First-principles data

Within r2SCAN meta-GGA, TlAgMg$_2$F$_6$ (Fm-3m, cubic) is found to have a field gradient Vzz (Tl) of 0.00 ×10²¹ V/m², a field gradient Vzz (Ag) of 0.00 ×10²¹ V/m², a field gradient Vzz (Mg) of 0.00 ×10²¹ V/m², a field gradient Vzz (F) of 3.53 ×10²¹ V/m² and a field gradient's asymmetry (F) of 0.77.
Within r2SCAN meta-GGA, Hf$_3$Zr$_3$RhBi$_2$ (P-62m, hexagonal) is found to have an interband ε2 (3 eV) of 13 and an interband ε2 (5 eV) of 12.
AgRhBr$_4$ (C2/m, monoclinic) was studied in r2SCAN+rVV10, where its hole density of states mass equals 1.3 m_e, its effective density of valence states at 300 K equals 3.8e+19 per cm³ and its distance to the next valence band equals 0.53 eV.
C14H19NO3 (Cc) was studied in r2SCAN+rVV10, where its nearest neighbours (H–O) equals 0.98 Å, its nearest neighbours (H–N) equals 1.02 Å, its nearest neighbours (C–H) equals 1.08 Å, its nearest neighbours (C–O) equals 1.25 Å and its nearest neighbours (C–C) equals 1.38 Å.